According to r2SCAN's bands fitted to HSE06's (with spin-orbit coupling), KInSb3P (Pnma, No. 62) (temperature: 300, bands: hse06, carriers: electrons, doping: 19) has an E_g of the adopted band structure in HSE06 with spin-orbit interaction of 0.90 eV.
According to the bands' velocities (r2SCAN, with PBEsol's spin-orbit correction), TaNbC2 (P63/mmc, No. 194) (spin-orbit: if heavy) has a Drude plasma energy at the r2SCAN level, with any correction for the spin-orbit interaction of 2.72 eV.
At the r2SCAN+rVV10 level, MgIn4P4Te (Imm2, No. 44) shows a shear modulus of elasticity of 27 GPa and a Young's modulus of 72 GPa.
According to r2SCAN+U, LaSmGd2Cu2TiO10 (P21, No. 4) has a bulk modulus of 141 GPa.